Calculated properties

formula; symmetry; theory; formation energy [eV per atom]
TaTiIr4; F-43m; PBE; -0.29
tetragonal intermetallic RuRhTi₂; P4/mmm, No. 123; PBE; -0.72